Simulation summary

PBEsol gives ZrO₂ in the tetragonal P42/nmc structure with Ga replacing 6.25% of the cations, charge-balanced by vacancies on 1.56% of the O sites (Zr₃₀Ga₂O₆₃ SQS supercell, one configuration, matched to the polar phase's (111) plane at -2% biaxial strain, own lowest-energy orientation) (remark: the same calculation in r2SCAN+rVV10 missed its lab check) an energy relative to the antipolar Pbca film of -30.0 meV per formula unit.